DFT results

HSE06 run on MgO (#225), Ga–B complex (Ga(Mg)–B(Mg)), charge +1, spin 1/2, about Cs symmetry, nucleus: Mg with 6 O at 2.04 to 2.12 Å and 1 B at 2.53 Å, 2.53 Å from the atom with the most spin (remark: this charge is never the stable one; the isotropic part lacks core polarization) finished: isotropic HFCC of magnesium-25 = -3.90 MHz, anisotropic ²⁵Mg hyperfine coupling constant b (A∥ = a + 2b) = -0.15 MHz
HSE06 run on theta-Al2O3, Mg–Ga complex (Mg(Al)–Ga(Al)), charge +1, spin 1, on the Al site with 4 O at a mean 1.77 Å and the Al site with 6 O at a mean 1.93 Å, about C1 symmetry, nucleus: Mg with 6 O at 1.94 to 2.12 Å, part of the defect, 2.12 Å from the atom with the most spin (remark: the isotropic part lacks core polarization) finished: isotropic HFCC of magnesium-25 = 1.90 MHz, anisotropic ²⁵Mg hyperfine coupling constant b (A∥ = a + 2b) = 0.13 MHz
PBEsol on HSE06 geometries run on 4H-SiC (P63mc), Mg on Si's site next to vanadium (V, which isn't a vacancy) on Si's site, 4H polytype, charge -2, spin 1/2, on the quasi-cubic site of Si and the quasi-cubic site of Si, about C1 symmetry, nucleus: Mg with 4 C at 2.08 to 2.11 Å, part of the defect, 3.04 Å from the atom with the most spin (remark: the isotropic part lacks core polarization) finished: isotropic HFCC of magnesium-25 = 0.67 MHz, anisotropic ²⁵Mg hyperfine coupling constant b (A∥ = a + 2b) = 0.22 MHz